First-principles data

| formula | symmetry | case | theory | interatomic distance d_C–O from the defect C, averaged over 2 adjacent O atoms [angstrom] | interatomic distance d_Al–O from the defect Al, averaged over 3 adjacent O atoms [angstrom] |
|---|---|---|---|---|---|
| ordered Hf<sub>0.5</sub>Zr<sub>0.5</sub>O<sub>2</sub> | Pc | complex of O-site C and Hf-site Al, polar orthorhombic phase, Hf and Zr in alternate (001) planes, charge +3, at a 3-fold site of O, C1 symmetry | PBEsol at r²SCAN's lattice | 1.300 | 1.844 |